Relaxed structures from a DFT study of these cases:
- interstitial N in PtAl (P213)
- interstitial N next to a vacancy of Al in PtAl (P213)
- off-center N on Pt's site in PtAl (P213)
- the rearranged defect that replaces one Al with N in PtAl (P213)

They can include metastable forms and reference structures, such as a clean host or a free molecule. Learned potentials proposed many of the starting structures, and made any amorphous part.

A periodic cell (Al108NPt108), relaxed in r2SCAN:
217
Lattice="14.6395 0 0 0 14.6395 0 0 0 14.6395" pbc="T T T"
Pt 0.779 0.732 0.721
Pt 10.509 0.751 0.749
Al 1.685 3.221 0.727
Al 11.431 8.081 0.749
Pt 0.758 10.506 0.745
Pt 5.644 10.506 0.744
Pt 10.514 10.518 0.749
Al 1.686 12.936 0.738
Al 6.573 12.956 0.747
Al 11.433 12.957 0.749
Pt 5.646 0.756 0.752
Al 6.549 3.204 0.756
Al 11.427 3.202 0.752
Pt 0.752 5.634 0.755
Pt 5.629 5.638 0.757
Pt 10.496 5.647 0.751
Al 1.678 8.074 0.758
Al 6.557 8.076 0.759
Pt 4.167 12.924 1.65
Al 3.239 0.731 1.671
Al 8.073 0.759 1.675
Al 12.961 0.77 1.653
Pt 4.12 3.193 1.685
Pt 8.98 3.201 1.669
Pt 13.878 3.212 1.677
Al 3.193 5.633 1.682
Al 8.066 5.646 1.681
Al 12.945 5.652 1.671
Pt 4.122 8.065 1.683
Pt 8.995 8.08 1.679
Pt 13.879 8.069 1.674
Al 3.211 10.5 1.676
Al 8.078 10.517 1.674
Al 12.958 10.5 1.657
Pt 13.88 12.936 1.657
Pt 9 12.952 1.677
Al 0.959 1.723 3.007
Pt 11.376 4.179 3.147
Al 5.648 1.672 3.197
Al 10.445 1.676 3.175
Pt 1.677 4.115 3.216
Pt 6.551 4.121 3.196
Al 0.753 6.559 3.2
Al 5.633 6.557 3.203
Al 10.495 6.581 3.203
Pt 1.687 8.988 3.195
Pt 6.564 8.998 3.195
Pt 11.435 8.997 3.186
Al 0.769 11.397 3.189
Al 5.649 11.423 3.199
Al 10.514 11.434 3.191
Pt 1.807 13.759 3.171
Pt 6.569 13.873 3.193
Pt 11.441 13.894 3.176
N 14.429 0.777 4.019
Pt 3.219 1.66 4.149
Pt 8.067 1.684 4.13
Pt 12.735 1.926 4.107
Al 4.119 4.117 4.126
Al 8.973 4.136 4.118
Al 13.866 4.176 4.104
Pt 3.187 6.553 4.125
Pt 8.062 6.572 4.127
Pt 12.941 6.569 4.12
Al 4.126 8.985 4.121
Al 8.996 9.003 4.12
Al 13.886 8.977 4.115
Pt 3.219 11.414 4.134
Pt 8.08 11.442 4.119
Pt 12.939 11.381 4.112
Al 13.882 13.686 4.089
Al 4.161 13.85 4.131
Al 8.999 13.877 4.119
Pt 10.504 0.749 5.647
Pt 5.651 0.751 5.644
Al 6.553 3.206 5.642
Pt 0.758 5.634 5.646
Pt 5.631 5.641 5.64
Pt 10.496 5.663 5.642
Al 1.68 8.074 5.645
Al 6.556 8.083 5.645
Al 11.435 8.092 5.641
Pt 0.756 10.5 5.646
Pt 5.643 10.512 5.641
Pt 10.518 10.523 5.632
Al 6.573 12.953 5.643
Al 11.444 12.976 5.625
Al 1.687 3.186 5.667
Al 11.384 3.259 5.683
Al 1.707 12.902 5.674
Pt 0.835 0.702 5.81
Al 3.259 0.762 6.61
Al 8.085 0.761 6.568
Al 12.925 0.791 6.574
Pt 4.133 3.203 6.573
Pt 8.987 3.207 6.571
Pt 13.884 3.195 6.569
Al 3.2 5.638 6.565
Al 8.068 5.652 6.566
Al 12.948 5.652 6.557
Pt 4.12 8.071 6.565
Pt 9 8.082 6.566
Pt 13.88 8.074 6.565
Al 3.209 10.506 6.569
Al 8.083 10.522 6.56
Al 12.959 10.515 6.564
Pt 4.147 12.941 6.577
Pt 9.007 12.954 6.564
Pt 13.871 12.978 6.552
Al 0.78 1.704 8.132
Al 5.655 1.685 8.09
Al 10.513 1.687 8.087
Pt 1.688 4.131 8.09
Pt 6.563 4.13 8.082
Pt 11.441 4.139 8.095
Al 0.758 6.56 8.087
Al 5.638 6.563 8.086
Al 10.514 6.571 8.089
Pt 1.683 8.999 8.081
Pt 6.565 9.002 8.078
Pt 11.444 9.006 8.078
Al 0.759 11.437 8.081
Al 5.65 11.433 8.086
Al 10.523 11.441 8.075
Pt 1.71 13.875 8.083
Pt 6.571 13.882 8.079
Pt 11.441 13.882 8.084
Pt 3.226 1.69 9.034
Pt 8.078 1.686 9.01
Pt 12.954 1.689 9.004
Al 4.125 4.125 9.008
Al 8.992 4.125 9.008
Al 13.879 4.123 9.008
Pt 3.195 6.565 9.008
Pt 8.073 6.568 9.008
Pt 12.955 6.562 9.004
Al 4.12 9 9.001
Al 8.998 9.003 9
Al 13.878 8.999 8.999
Pt 3.196 11.446 9.004
Pt 8.082 11.445 9.002
Pt 12.96 11.451 8.992
Al 4.136 13.872 9.015
Al 9.001 13.881 9
Al 13.886 13.884 8.998
Pt 0.764 0.751 10.519
Pt 5.646 0.756 10.524
Pt 10.519 0.757 10.518
Al 1.688 3.202 10.529
Al 6.561 3.204 10.525
Al 11.437 3.201 10.527
Pt 0.757 5.636 10.52
Pt 5.637 5.64 10.519
Pt 10.513 5.639 10.518
Al 1.679 8.079 10.521
Al 6.558 8.083 10.522
Al 11.438 8.082 10.519
Pt 0.757 10.512 10.512
Pt 5.639 10.518 10.515
Pt 10.52 10.519 10.509
Al 1.683 12.954 10.522
Al 6.565 12.959 10.521
Al 11.443 12.959 10.519
Al 3.211 0.757 11.447
Al 8.085 0.761 11.442
Al 12.963 0.759 11.434
Pt 9.003 3.199 11.447
Pt 13.883 3.196 11.441
Al 3.203 5.643 11.441
Al 8.078 5.643 11.441
Al 12.957 5.64 11.437
Pt 4.123 8.075 11.442
Pt 9.003 8.078 11.44
Pt 13.881 8.074 11.439
Al 3.202 10.515 11.436
Al 8.083 10.519 11.434
Al 12.961 10.518 11.428
Pt 4.13 12.947 11.448
Pt 9.008 12.957 11.439
Pt 13.884 12.953 11.436
Pt 4.131 3.203 11.452
Al 0.765 1.679 12.947
Pt 11.441 9.005 12.949
Al 5.646 1.681 12.959
Al 10.521 1.681 12.957
Pt 1.682 4.127 12.951
Pt 6.56 4.128 12.959
Pt 11.439 4.127 12.955
Al 0.757 6.562 12.96
Al 5.639 6.561 12.961
Al 10.518 6.563 12.957
Pt 1.685 8.999 12.954
Pt 6.566 9.001 12.956
Al 0.761 11.432 12.951
Al 5.647 11.434 12.956
Al 10.52 11.437 12.95
Pt 1.691 13.874 12.95
Pt 6.567 13.882 12.954
Pt 11.443 13.883 12.951
Pt 3.204 1.679 13.883
Pt 8.077 1.686 13.882
Pt 12.955 1.685 13.871
Al 4.119 4.121 13.879
Al 8.995 4.123 13.874
Al 13.874 4.122 13.869
Pt 3.191 6.56 13.885
Pt 8.075 6.564 13.883
Pt 12.952 6.563 13.877
Al 4.121 8.99 13.878
Al 8.998 8.998 13.874
Al 13.878 8.995 13.87
Pt 3.201 11.432 13.88
Pt 8.082 11.44 13.877
Pt 12.952 11.437 13.87
Al 4.127 13.873 13.871
Al 9 13.878 13.872
Al 13.876 13.874 13.86

A periodic cell (Al107NPt108), relaxed in r2SCAN:
216
Lattice="14.6395 0 0 0 14.6395 0 0 0 14.6395" pbc="T T T"
Al 1.634 3.225 0.743
Al 6.573 3.213 0.748
Pt 0.746 0.762 0.757
Pt 5.65 0.772 0.766
Pt 10.526 0.751 0.754
Al 11.431 3.204 0.753
Pt 0.744 5.649 0.751
Pt 5.617 5.62 0.772
Pt 10.509 5.64 0.757
Al 1.679 8.083 0.761
Al 6.552 8.075 0.767
Al 11.439 8.084 0.761
Pt 0.758 10.524 0.754
Pt 5.634 10.513 0.757
Pt 10.513 10.515 0.755
Al 6.56 12.949 0.757
Al 1.676 12.961 0.759
Al 11.439 12.958 0.761
Al 3.184 0.729 1.643
Pt 4.038 3.164 1.617
Al 8.104 0.758 1.683
Al 12.96 0.759 1.684
Pt 9.011 3.193 1.679
Pt 13.865 3.197 1.674
Al 3.198 5.627 1.735
Al 12.956 5.649 1.676
Al 8.078 5.651 1.679
Pt 4.118 8.075 1.683
Pt 9.002 8.074 1.684
Pt 13.883 8.082 1.683
Al 3.2 10.519 1.677
Al 8.079 10.514 1.68
Al 12.962 10.522 1.678
Pt 4.124 12.957 1.686
Pt 9.004 12.952 1.684
Pt 13.885 12.958 1.686
Al 5.784 1.562 3.179
Al 0.774 1.703 3.203
Al 10.536 1.679 3.2
Pt 1.645 4.14 3.197
Pt 11.443 4.127 3.195
Pt 6.646 4.226 3.216
Al 5.594 6.546 3.241
Al 0.771 6.567 3.201
Al 10.523 6.567 3.204
Pt 1.673 9.018 3.189
Pt 6.56 8.993 3.194
Pt 11.448 9.008 3.196
Al 0.763 11.449 3.202
Al 5.633 11.414 3.205
Al 10.524 11.436 3.202
Pt 6.586 13.826 3.207
Pt 1.705 13.906 3.201
Pt 11.45 13.878 3.2
N 4.796 3.096 3.553
Pt 8.107 1.681 4.147
Pt 12.968 1.684 4.126
Pt 3.229 1.794 4.149
Al 9.015 4.122 4.127
Al 13.881 4.123 4.117
Pt 3.189 6.599 4.148
Pt 8.084 6.589 4.143
Pt 12.957 6.564 4.121
Al 4.113 8.991 4.121
Al 9.004 8.997 4.119
Al 13.879 9.002 4.121
Pt 3.195 11.44 4.125
Pt 8.084 11.426 4.129
Pt 12.961 11.45 4.124
Al 4.12 13.877 4.126
Al 9.017 13.86 4.129
Al 13.891 13.885 4.121
Pt 5.645 0.72 5.647
Pt 0.788 0.777 5.619
Pt 10.525 0.751 5.643
Al 6.512 3.212 5.616
Al 11.446 3.199 5.642
Al 1.715 3.252 5.625
Pt 0.756 5.647 5.631
Pt 5.609 5.621 5.632
Pt 10.518 5.636 5.637
Al 1.681 8.084 5.64
Al 6.545 8.067 5.64
Al 11.441 8.08 5.643
Pt 0.756 10.518 5.637
Pt 5.636 10.507 5.641
Pt 10.518 10.514 5.639
Al 1.682 12.958 5.643
Al 11.447 12.958 5.646
Al 6.564 12.932 5.659
Al 3.222 5.609 6.507
Al 8.067 5.634 6.549
Al 3.209 0.775 6.562
Al 8.089 0.757 6.571
Al 12.978 0.764 6.557
Pt 4.147 3.192 6.634
Pt 9.001 3.19 6.557
Pt 13.901 3.197 6.556
Al 12.964 5.641 6.558
Pt 4.12 8.077 6.572
Pt 9.003 8.074 6.568
Pt 13.882 8.08 6.563
Al 3.201 10.522 6.561
Al 8.081 10.511 6.566
Al 12.962 10.523 6.561
Pt 4.121 12.959 6.568
Pt 9.005 12.951 6.569
Pt 13.89 12.96 6.56
Al 0.766 1.687 8.076
Al 5.645 1.67 8.086
Al 10.525 1.681 8.079
Pt 1.683 4.133 8.071
Pt 6.568 4.123 8.069
Pt 11.444 4.124 8.071
Al 5.632 6.547 8.07
Al 0.763 6.564 8.074
Al 10.519 6.558 8.079
Pt 1.684 9.009 8.078
Pt 6.558 8.993 8.075
Pt 11.443 9.004 8.077
Al 0.761 11.443 8.081
Al 5.641 11.433 8.083
Al 10.522 11.438 8.083
Pt 1.685 13.891 8.07
Pt 6.572 13.872 8.09
Pt 11.45 13.884 8.074
Pt 3.191 1.666 9.018
Pt 8.077 1.683 9.003
Pt 12.96 1.685 9.001
Al 4.113 4.122 9.001
Al 8.998 4.119 8.991
Al 13.88 4.122 8.992
Pt 3.192 6.559 8.99
Pt 8.07 6.561 8.998
Pt 12.955 6.567 9
Al 4.116 8.996 9.001
Al 8.997 8.994 9
Al 13.878 9.001 8.999
Pt 3.196 11.445 9.005
Pt 8.079 11.437 9.007
Pt 12.956 11.446 9.005
Al 4.123 13.874 9.004
Al 9.006 13.874 9.004
Al 13.882 13.88 8.999
Pt 0.751 0.756 10.516
Pt 5.638 0.753 10.522
Pt 10.515 0.758 10.515
Al 1.674 3.204 10.51
Al 6.557 3.201 10.515
Al 11.438 3.203 10.514
Pt 0.751 5.644 10.512
Pt 5.633 5.635 10.513
Pt 10.511 5.637 10.512
Al 1.679 8.081 10.516
Al 6.557 8.076 10.52
Al 11.437 8.08 10.519
Pt 0.756 10.52 10.515
Pt 5.636 10.513 10.517
Pt 10.514 10.515 10.518
Al 1.679 12.964 10.519
Al 6.559 12.955 10.529
Al 11.438 12.961 10.52
Al 3.201 0.761 11.443
Al 8.08 0.76 11.437
Al 12.958 0.763 11.436
Pt 4.119 3.198 11.438
Pt 9.002 3.197 11.439
Pt 13.878 3.199 11.438
Al 3.195 5.646 11.434
Al 8.076 5.64 11.435
Al 12.955 5.645 11.433
Pt 4.12 8.074 11.443
Pt 9 8.074 11.445
Pt 13.881 8.08 11.444
Al 3.201 10.52 11.438
Al 8.078 10.516 11.441
Al 12.96 10.523 11.439
Pt 4.123 12.955 11.447
Pt 9.002 12.955 11.448
Pt 13.884 12.959 11.446
Pt 1.665 4.13 12.938
Al 0.751 1.681 12.953
Al 5.638 1.684 12.957
Al 10.52 1.68 12.957
Pt 6.559 4.124 12.954
Pt 11.439 4.126 12.951
Al 0.757 6.566 12.958
Al 5.63 6.556 12.964
Al 10.516 6.56 12.958
Pt 1.684 9.005 12.953
Pt 6.561 8.998 12.958
Pt 11.443 9.006 12.953
Al 0.762 11.443 12.959
Al 5.641 11.435 12.959
Al 10.52 11.438 12.96
Pt 1.687 13.893 12.958
Pt 6.564 13.888 12.968
Pt 11.445 13.882 12.954
Pt 3.185 1.698 13.889
Pt 8.081 1.68 13.879
Pt 12.952 1.683 13.881
Al 4.103 4.137 13.863
Al 9 4.121 13.874
Al 13.868 4.129 13.872
Pt 3.19 6.561 13.894
Pt 8.065 6.563 13.884
Pt 12.947 6.572 13.879
Al 4.116 8.996 13.879
Al 8.997 8.997 13.878
Al 13.879 9.003 13.879
Pt 3.197 11.445 13.882
Pt 8.075 11.44 13.882
Pt 12.956 11.446 13.884
Al 4.122 13.881 13.879
Al 9.003 13.876 13.88
Al 13.878 13.879 13.88

A periodic cell (Al107NPt108), relaxed in r2SCAN:
216
Lattice="14.6395 0 0 0 14.6395 0 0 0 14.6395" pbc="T T T"
Al 6.567 3.222 0.743
Al 11.448 3.206 0.744
Pt 10.531 5.643 0.743
Pt 0.759 0.762 0.753
Pt 5.637 0.778 0.766
Pt 10.529 0.751 0.75
Al 1.686 3.215 0.787
Pt 0.762 5.637 0.758
Pt 5.627 5.642 0.751
Al 1.686 8.074 0.765
Al 6.558 8.085 0.76
Al 11.449 8.087 0.756
Pt 0.761 10.517 0.754
Pt 5.638 10.525 0.761
Pt 10.519 10.521 0.755
Al 1.681 12.963 0.764
Al 6.562 12.972 0.774
Al 11.442 12.958 0.762
Pt 4.131 3.201 1.641
Al 8.114 5.675 1.647
Al 3.203 0.779 1.675
Al 8.095 0.763 1.682
Al 12.967 0.756 1.679
Pt 9.042 3.186 1.654
Pt 13.874 3.197 1.671
Al 12.972 5.647 1.674
Pt 4.123 8.075 1.683
Pt 9.014 8.09 1.678
Pt 13.89 8.078 1.683
Al 3.204 10.519 1.68
Al 8.079 10.524 1.677
Al 12.966 10.52 1.677
Pt 4.122 12.965 1.69
Pt 9 12.96 1.689
Pt 13.887 12.957 1.685
Al 3.226 5.604 1.755
Pt 6.692 4.241 3.101
Al 0.759 1.699 3.195
Al 10.549 1.683 3.189
Al 5.728 1.799 3.153
Pt 1.679 4.126 3.22
Pt 11.452 4.127 3.189
Al 5.602 6.535 3.216
Al 0.785 6.552 3.198
Al 10.532 6.567 3.194
Pt 1.678 9.011 3.19
Pt 6.558 8.998 3.19
Pt 11.448 9.009 3.194
Al 0.762 11.444 3.2
Al 5.642 11.443 3.202
Al 10.521 11.439 3.199
Pt 1.685 13.903 3.196
Pt 6.539 13.927 3.216
Pt 11.443 13.882 3.2
Pt 3.158 1.642 4.136
Pt 8.111 1.691 4.134
Pt 12.969 1.683 4.125
Al 9.027 4.134 4.102
Al 13.89 4.122 4.109
Pt 8.089 6.59 4.13
Pt 12.963 6.564 4.119
Al 4.119 8.991 4.117
Al 9.001 9.006 4.113
Al 13.882 8.998 4.117
Pt 3.192 11.434 4.126
Pt 8.075 11.444 4.116
Pt 12.957 11.443 4.123
Al 4.116 13.846 4.124
Al 8.995 13.874 4.119
Al 13.88 13.876 4.121
Pt 3.202 6.595 4.159
N 4.991 2.546 4.771
Al 6.576 3.324 5.542
Pt 0.747 0.755 5.645
Pt 10.52 0.758 5.633
Al 1.668 3.228 5.614
Al 11.442 3.204 5.634
Pt 0.754 5.638 5.632
Pt 10.518 5.64 5.633
Pt 5.61 5.666 5.615
Al 1.679 8.08 5.637
Al 6.555 8.087 5.632
Al 11.441 8.08 5.636
Pt 0.752 10.512 5.639
Pt 5.634 10.517 5.639
Pt 10.516 10.514 5.635
Al 1.666 12.945 5.641
Al 6.568 12.929 5.646
Al 11.44 12.957 5.64
Pt 5.632 0.674 5.74
Pt 8.994 3.192 6.54
Al 3.203 5.625 6.518
Al 8.07 5.651 6.549
Al 3.149 0.714 6.611
Al 8.096 0.759 6.575
Al 12.959 0.762 6.563
Pt 4.044 3.185 6.62
Pt 13.885 3.198 6.563
Al 12.958 5.641 6.556
Pt 4.123 8.08 6.573
Pt 9 8.079 6.559
Pt 13.883 8.074 6.562
Al 3.194 10.513 6.563
Al 8.079 10.518 6.561
Al 12.957 10.516 6.558
Pt 4.108 12.935 6.58
Pt 9.007 12.954 6.564
Pt 13.877 12.951 6.569
Pt 6.549 4.104 8.036
Al 0.744 1.683 8.089
Al 5.641 1.678 8.12
Al 10.517 1.682 8.078
Pt 1.687 4.128 8.08
Pt 11.434 4.123 8.067
Al 5.633 6.545 8.074
Al 0.758 6.557 8.077
Al 10.516 6.561 8.075
Pt 1.684 9 8.077
Pt 6.556 8.993 8.073
Pt 11.44 9.001 8.072
Al 0.751 11.428 8.086
Al 5.638 11.428 8.09
Al 10.519 11.437 8.08
Pt 1.667 13.869 8.093
Pt 6.571 13.867 8.081
Pt 11.439 13.885 8.073
Pt 3.186 1.671 9.022
Pt 8.077 1.685 9.006
Pt 12.949 1.682 9.004
Al 4.115 4.128 9.011
Al 8.99 4.123 8.983
Al 13.874 4.122 8.995
Pt 3.191 6.559 8.994
Pt 8.068 6.56 8.995
Pt 12.951 6.565 8.999
Al 4.117 8.995 9.006
Al 8.995 8.998 8.996
Al 13.878 8.995 8.998
Pt 3.189 11.437 9.012
Pt 8.075 11.442 9.004
Pt 12.95 11.438 9.004
Al 4.12 13.864 9.02
Al 8.999 13.875 9.006
Al 13.866 13.874 9.008
Pt 0.751 0.753 10.52
Pt 5.637 0.751 10.527
Pt 10.515 0.757 10.515
Al 1.673 3.203 10.527
Al 6.557 3.203 10.513
Al 11.436 3.204 10.514
Pt 0.758 5.635 10.514
Pt 5.638 5.635 10.514
Pt 10.515 5.637 10.507
Al 1.681 8.076 10.521
Al 6.558 8.079 10.521
Al 11.438 8.082 10.517
Pt 0.756 10.51 10.52
Pt 5.636 10.515 10.521
Pt 10.513 10.516 10.514
Al 1.673 12.951 10.533
Al 6.56 12.957 10.531
Al 11.435 12.959 10.52
Al 3.198 0.753 11.444
Al 8.081 0.762 11.445
Al 12.958 0.761 11.438
Pt 4.12 3.196 11.438
Pt 9.003 3.199 11.433
Pt 13.88 3.2 11.441
Al 3.198 5.644 11.444
Al 8.082 5.643 11.43
Al 12.96 5.644 11.432
Pt 4.122 8.073 11.447
Pt 9.004 8.079 11.438
Pt 13.885 8.075 11.443
Al 3.202 10.516 11.446
Al 8.081 10.522 11.441
Al 12.959 10.518 11.439
Pt 9.004 12.958 11.449
Pt 13.878 12.953 11.447
Pt 4.12 12.954 11.456
Pt 6.564 4.127 12.946
Pt 11.448 4.127 12.947
Al 0.756 1.683 12.96
Al 5.641 1.685 12.964
Al 10.521 1.682 12.954
Pt 1.687 4.121 12.966
Al 0.768 6.558 12.962
Al 5.638 6.564 12.963
Al 10.524 6.564 12.95
Pt 1.689 8.999 12.958
Pt 6.564 9.008 12.954
Pt 11.444 9.006 12.953
Al 0.762 11.436 12.963
Al 5.643 11.441 12.966
Al 10.522 11.44 12.961
Pt 1.679 13.882 12.96
Pt 6.562 13.89 12.97
Pt 11.445 13.884 12.956
Pt 3.188 1.678 13.87
Pt 8.082 1.689 13.883
Pt 12.955 1.68 13.878
Al 4.122 4.122 13.874
Al 9.005 4.128 13.862
Al 13.883 4.124 13.878
Pt 3.199 6.556 13.902
Pt 8.076 6.574 13.87
Pt 12.959 6.568 13.874
Al 4.122 8.996 13.885
Al 9.001 9.007 13.874
Al 13.884 8.998 13.878
Pt 3.198 11.445 13.886
Pt 12.958 11.443 13.883
Pt 8.076 11.451 13.884
Al 4.117 13.884 13.889
Al 9.001 13.882 13.882
Al 13.879 13.878 13.881

A periodic cell (Al107NPt108), relaxed in r2SCAN:
216
Lattice="14.6395 0 0 0 14.6395 0 0 0 14.6395" pbc="T T T"
Pt 5.648 5.622 0.745
Pt 10.527 5.637 0.747
Pt 0.762 0.758 0.761
Pt 5.632 0.762 0.762
Pt 10.519 0.752 0.75
Al 1.693 3.199 0.785
Al 6.552 3.194 0.775
Al 11.444 3.198 0.75
Pt 0.762 5.631 0.757
Al 1.685 8.071 0.755
Al 6.564 8.082 0.751
Al 11.446 8.081 0.76
Pt 0.763 10.508 0.758
Pt 5.635 10.517 0.757
Pt 10.516 10.514 0.758
Al 1.681 12.958 0.759
Al 6.557 12.966 0.763
Al 11.437 12.958 0.759
Al 3.206 0.786 1.691
Al 8.075 0.764 1.678
Al 12.965 0.753 1.676
Pt 4.124 3.207 1.692
Pt 9.023 3.183 1.663
Pt 13.871 3.186 1.673
Al 3.228 5.587 1.709
Al 8.104 5.636 1.664
Al 12.967 5.637 1.674
Pt 4.124 8.056 1.69
Pt 9.01 8.075 1.687
Pt 13.896 8.074 1.687
Al 3.206 10.516 1.682
Al 8.081 10.524 1.677
Al 12.964 10.518 1.677
Pt 13.883 12.948 1.677
Pt 4.121 12.963 1.686
Pt 9.003 12.958 1.683
Al 5.679 6.541 3.13
Al 0.786 1.689 3.204
Al 10.528 1.679 3.196
Al 5.611 1.764 3.226
Pt 1.668 4.121 3.201
Pt 11.448 4.122 3.191
Pt 6.645 4.153 3.184
Al 0.766 6.539 3.196
Al 10.533 6.561 3.194
Pt 1.701 8.977 3.203
Pt 6.564 9.009 3.186
Pt 11.453 9.008 3.192
Al 0.764 11.424 3.198
Al 10.524 11.444 3.2
Al 5.641 11.451 3.197
Pt 1.673 13.866 3.186
Pt 6.555 13.903 3.19
Pt 11.447 13.884 3.196
Pt 3.196 1.673 4.117
Pt 8.086 1.686 4.115
Pt 12.964 1.684 4.118
Al 9.014 4.118 4.113
Al 13.886 4.112 4.11
Pt 3.217 6.495 4.117
Pt 8.091 6.591 4.121
Pt 12.956 6.568 4.117
Al 4.128 8.982 4.117
Al 9.012 9.017 4.108
Al 13.886 8.996 4.12
Pt 3.201 11.436 4.12
Pt 12.962 11.442 4.122
Pt 8.074 11.451 4.12
Al 4.111 13.893 4.112
Al 8.996 13.885 4.114
Al 13.885 13.879 4.114
N 3.888 4.876 5.441
Pt 5.744 5.681 5.508
Pt 0.753 0.758 5.631
Pt 5.637 0.766 5.62
Pt 10.519 0.759 5.634
Al 1.705 3.232 5.606
Al 6.546 3.203 5.603
Al 11.442 3.2 5.637
Pt 10.52 5.639 5.634
Pt 0.694 5.668 5.647
Al 1.681 8.088 5.632
Al 6.594 8.118 5.638
Al 11.446 8.088 5.638
Pt 0.761 10.51 5.634
Pt 5.637 10.524 5.633
Pt 10.521 10.524 5.634
Al 1.677 12.959 5.632
Al 6.56 12.974 5.631
Al 11.443 12.963 5.638
Al 3.187 0.745 6.533
Al 8.078 0.764 6.552
Al 12.96 0.762 6.556
Pt 4.101 3.104 6.621
Pt 8.997 3.195 6.557
Pt 13.885 3.195 6.561
Al 12.937 5.645 6.566
Al 8.103 5.652 6.558
Pt 4.138 8.085 6.56
Pt 9.022 8.097 6.561
Pt 13.875 8.088 6.573
Al 3.197 10.529 6.557
Al 8.085 10.534 6.56
Al 12.96 10.526 6.56
Pt 4.125 12.961 6.559
Pt 9.005 12.962 6.56
Pt 13.886 12.957 6.564
Al 2.977 5.811 6.711
Pt 6.549 4.133 8.046
Al 0.753 1.674 8.073
Al 5.642 1.678 8.076
Al 10.516 1.68 8.076
Pt 1.66 4.118 8.102
Pt 11.437 4.121 8.075
Al 0.711 6.578 8.131
Al 5.655 6.558 8.06
Al 10.517 6.564 8.078
Pt 1.683 9.005 8.087
Pt 6.565 9.011 8.076
Pt 11.442 9.011 8.082
Al 0.76 11.437 8.081
Al 5.641 11.444 8.08
Al 10.52 11.445 8.08
Pt 1.683 13.881 8.072
Pt 6.559 13.891 8.069
Pt 11.442 13.885 8.075
Pt 3.177 1.668 9.011
Pt 8.071 1.69 9.001
Pt 12.951 1.68 9.002
Al 4.112 4.107 9.007
Al 8.993 4.122 8.99
Al 13.86 4.116 9.006
Pt 3.212 6.575 9.044
Pt 8.076 6.565 8.997
Pt 12.938 6.564 9.014
Al 4.125 9.009 9.01
Al 8.998 9.005 9.001
Al 13.871 9.007 9.009
Pt 3.198 11.441 9.003
Pt 8.074 11.45 9.005
Pt 12.956 11.446 9.005
Al 4.116 13.875 9.001
Al 8.996 13.882 8.995
Al 13.879 13.878 8.998
Pt 0.753 0.751 10.518
Pt 5.632 0.758 10.511
Pt 10.511 0.756 10.513
Al 1.677 3.193 10.536
Al 6.553 3.202 10.517
Al 11.435 3.197 10.518
Pt 0.753 5.631 10.529
Pt 5.638 5.635 10.514
Pt 10.513 5.635 10.513
Al 1.676 8.084 10.534
Al 6.56 8.081 10.518
Al 11.435 8.085 10.525
Pt 0.756 10.518 10.521
Pt 5.638 10.519 10.52
Pt 10.514 10.519 10.515
Al 1.679 12.957 10.52
Al 6.558 12.964 10.519
Al 11.437 12.962 10.519
Al 3.2 0.751 11.438
Al 8.078 0.761 11.438
Al 12.957 0.756 11.435
Pt 4.122 3.189 11.445
Pt 8.999 3.197 11.435
Pt 13.879 3.193 11.448
Al 8.079 5.639 11.435
Al 12.957 5.639 11.446
Pt 4.127 8.074 11.45
Pt 9.002 8.076 11.442
Pt 13.883 8.073 11.448
Al 3.202 10.521 11.444
Al 8.081 10.523 11.441
Al 12.959 10.52 11.44
Pt 4.124 12.953 11.446
Pt 9.003 12.957 11.442
Pt 13.883 12.954 11.443
Al 3.205 5.631 11.464
Al 0.756 1.676 12.964
Al 5.64 1.676 12.965
Al 10.516 1.677 12.956
Pt 1.687 4.116 12.967
Pt 6.563 4.119 12.954
Pt 11.444 4.121 12.952
Al 0.767 6.556 12.967
Al 5.643 6.555 12.959
Al 10.521 6.56 12.956
Pt 1.687 9.004 12.959
Pt 6.563 9.003 12.954
Pt 11.443 9.005 12.957
Al 0.76 11.437 12.965
Al 5.641 11.44 12.963
Al 10.518 11.438 12.961
Pt 1.679 13.878 12.956
Pt 6.563 13.883 12.955
Pt 11.44 13.881 12.954
Pt 3.19 1.673 13.874
Pt 8.075 1.684 13.88
Pt 12.952 1.674 13.875
Al 4.12 4.1 13.897
Al 9 4.118 13.872
Al 13.881 4.114 13.883
Pt 3.202 6.554 13.899
Pt 8.078 6.563 13.877
Pt 12.958 6.564 13.881
Al 4.121 8.992 13.885
Al 8.999 8.999 13.88
Al 13.881 8.998 13.88
Pt 3.199 11.441 13.889
Pt 8.075 11.444 13.884
Pt 12.955 11.44 13.884
Al 4.119 13.881 13.884
Al 8.996 13.88 13.878
Al 13.879 13.877 13.88
